Simulation summary

With r²SCAN, we obtain for NiPtBi2 in Pmma a formation enthalpy of -0.11 eV per atom.
With VASP (PBEsol with hybrid band edges), we obtain for magnesium-doped AlN containing 1 mol% GaN, with a dopant concentration of 10^15.8 cm⁻³, after growth in 10^0 bar of hydrogen at 1250 °C and anion share 0.9 followed by annealing at 800 °C (remark: hydrogen from H2 or its compound with the anion, whichever gives it the lower chemical potential) an EA − EV of 1.21 eV.
Calculations on GaAs: the GaAs(110) surface with 1 O, 1 S and 2 H added, structure 1f8210 with r²SCAN yield a ΔE vs. initial structure of -2.07 eV.
With r2SCAN+rVV10, we obtain for LuPt2Si2 in I4/mmm a theoretical density of 12.47 g/cm³, an energy above the convex hull of competing phases of 61 meV/atom, a cohesive energy of 6.31 eV per atom and a DOS(EF) of 0.52 per eV per atom.
Calculations on WSe₂ doped to 10^20.7 cm⁻³ with niobium and grown at 900 °C with the anion chemical potential a fraction 0.5 of the way from the anion-poor to the anion-rich limit with VASP (PBEsol with hybrid band edges) (remark: in holes, at the solubility limit) yield a common logarithm of the doping limit per cubic centimetre of 20.69.
Calculations on AlN: AlN with 1 B, 1 Sc and 1 H added, and 2 Al removed, in charge state −1, structure e4c969 with our DFT code (PBEsol) yield a ΔE vs. initial structure of -1.66 eV.
With r²SCAN, we obtain for tetragonal Ti₅N₄ in I4/mmm a theoretical density of 5.24 g/cm³, an energy above the convex hull of competing phases of 48 meV/atom, a cohesive energy of 6.50 eV per atom and a DOS(EF) of 0.36 per eV per atom.
Calculations on monoclinic Tm₂Ge₂O₇ in C2/m with r²SCAN (remark: 4f moments left out) yield a net magnetic moment μ of 0.00 Bohr magnetons per atom.
With DD-r2SCANH with spin-orbit coupling, we obtain for defect chalcopyrite HgGa₂S₄ an excess of the smallest direct bandgap over the fundamental bandgap at the DD-r2SCANH level of 0.00 eV.
With r²SCAN, we obtain for tetragonal BaRh₄Ge₃ in P4/mmm an average volume per atom of 18.9 Å3/atom.
Calculations on Si: the Si(001) surface with 1 B, 2 Cl and 2 H added, structure 41d41e with our DFT code (PBEsol) yield a ΔE vs. initial structure of -0.04 eV.
Calculations on Se-doped Al₃₄Ga₁₄N₄₈ with VASP (PBEsol, Makov-Payne) yield an ε(+/−) depth of -0.587 eV, a correlation energy (U) of 1.27 eV and an optical ionization energy of 0.0774 eV.
Calculations on tetragonal Be₂SiS₄ in I4̄ with r²SCAN yield a formation enthalpy of -0.97 eV per atom.
Calculations on a substitutional lithium impurity at the beryllium site (Li_Be) in orthorhombic MgBeSe₂ in Pna2₁ with the study of a defect (r2SCAN+rVV10, against HSE06's band edges, with one trapped carrier's self-interaction removed) yield a ΔEf of the defect at midgap under optimal growth conditions for its formation of -0.30 eV.
Calculations on Mg2GaB3 in P-3m1 with r²SCAN yield a formation enthalpy of -0.16 eV per atom.
Calculations on rhombohedral MgGaCl₃(0001) in R3̄ with r2SCAN+rVV10 yield a valence band maximum below the vacuum level of 6.16 eV.